Crystal & Symmetry & System & Theory & Remark & Result & experiment \\
\hline
GaZr2TaO8 & I-4 & - & r2SCAN & - & magnetic moment 0.00 μB/atom & - \\
GaAsO4 & Imma & - & r2SCAN+rVV10 & - & splitting between the lowest and next conduction bands at the conduction band minimum 1.89 eV; minimum VB1–VB2 splitting over states near the VBM 0.00 eV; smallest principal effective mass of holes 0.97 m_0; largest principal effective mass of holes 12.4 m_0; abs(E$_v$↑ − E$_v$↓) 0.00 eV; separation ΔE between the top valence band and the next lower band at the hole band edge 0.14 eV & - \\
Al$_2$CdSiP$_4$ (102) & No. 82 & - & r2SCAN+rVV10 & - & specific surface energy 1.02 J/m2 & - \\
ZrPtBa$_3$Se$_2$S$_4$ & No. 9 & potassium-for-barium substitution & the study of a defect (r2SCAN, along one configuration coordinate) & - & Huang-Rhys factor of the defect 14.6; room-temperature spectral width of the acceptor emission 0.32 eV & - \\
CaCu5-type lanthanum pentanickel & - & elements: metals & r2SCAN & another defect is cheaper & lowest energy change on exchanging the positions of two dissimilar atoms 4.49 eV & - \\
BiAc$_3$S$_3$ & No. 198 & neutral sulfur vacancy defect & r2SCAN+rVV10 & - & ΔM$_{tot}$ per vacancy 0.00 μB & - \\
Ru4ZnSi3 & Im-3m & - & r2SCAN & - & volumetric mass density 9.19 g/cc; E$_{hull}$ (compound itself excluded from the hull) 38 meV atom⁻¹; cohesion energy 5.58 eV per atom; density of states at the Fermi energy 0.45 per eV per atom & - \\
VTi$_3$O$_6$ (11-20) & No. 146 & - & r2SCAN & - & specific surface energy 1.56 J/m2 & - \\
Ir$_2$RuCsAs$_3$ & No. 11 & - & r2SCAN & - & formation enthalpy -0.30 eV per atom & - \\
CoYbGe$_2$ & No. 63 & - & r2SCAN & - & K$_0$ 100 GPa & - \\
LiMgB15C3N12 & P-3 & - & HSE06 & - & computed smallest valence-to-conduction band separation at the same k-point 1.72 eV & - \\
Al$_8$IrNi$_8$Si$_2$ & No. 166 & - & PBEsol & - & formation enthalpy -0.65 eV per atom & - \\
RhAsSe & Pna21 & - & HSE06 & - & computed smallest valence-to-conduction band separation at the same k-point 1.59 eV; computed band gap with SOC 1.34 eV & - \\
BeO & P63/mmc & (0001) surface & r2SCAN+rVV10 & - & specific surface energy 0.28 J/m2 & - \\
Cd4(NO3)F7 & C2/m & (001) surface & HSE06, as a correction to r2SCAN+rVV10 & - & IP_HSE06 9.28 eV; HSE06 electron affinity of the most stable surface 6.22 eV & - \\
TiTcSi & P-62m & (11-21) surface & LDA & - & specific surface energy 2.84 J/m2 & - \\
calcium magnesium tungstate (Ca$_2$MgWO$_6$) & No. 146 & - & HSE06, of the electrons alone, at long wavelengths & - & birefringence magnitude 0.016; refr. index 1.954 & - \\
MgCsAs & No. 129 & - & HSE06 & - & computed smallest valence-to-conduction band separation at the same k-point 1.90 eV; computed band gap with SOC 1.72 eV & - \\
Hf$_2$CrN$_4$ & No. 227 & - & r2SCAN & - & volumetric mass density 9.10 g/cc; E$_{hull}$ (compound itself excluded from the hull) 292 meV atom⁻¹; cohesion energy 6.26 eV per atom & - \\
HfCr$_7$Zn$_{23}$GeN$_{32}$ (001) & No. 8 & no spin & r2SCAN & - & specific surface energy 1.06 J/m2 & - \\
CaMnSi & P4/nmm & - & HSE06 & - & computed band-gap energy 0.41 eV & - \\
rocksalt manganese sulfide & - & - & HSE06 & - & largest atomic magnetic moment 4.43 μB; magnetisation μ$_{0M}$ 0.00 T; magnetic energy difference ΔE = E$_{other}$ − E$_{FM}$ (lowest-energy other order) -74 meV per magnetic atom & ordered moment 5 μB (α, for Mn, 4.2 K) \\
PdGa5Al3O14 & Cm & - & r2SCAN & - & volumetric mass density 5.28 g/cc; E$_{hull}$ (compound itself excluded from the hull) 10 meV atom⁻¹; cohesion energy 5.25 eV per atom & - \\
CuNdO$_3$ & No. 167 & - & r2SCAN & 4f moments left out & largest atomic magnetic moment 0.73 μB; magnetisation μ$_{0M}$ 0.00 T; magnetic energy difference ΔE = E$_{other}$ − E$_{FM}$ (lowest-energy other order) -103 meV per magnetic atom & - \\